First-principles data

Ir(111), with a quarter layer of O in fcc hollows (2×2), surface Ir atom (bonded to 9 Ir, and to N of the adsorbate; 1.0 Å below the adsorbate-free surface's top heavy atom; one of 2 alike) beside intact adsorbed Zr(NMe2)4, coverage 0.98 per nm² by r²SCAN+rVV10 → shortest bond length Ir-Ir 2.69 Å, longest bond length Ir-Ir 2.86 Å, bond length Ir-N (to the adsorbate) 2.16 Å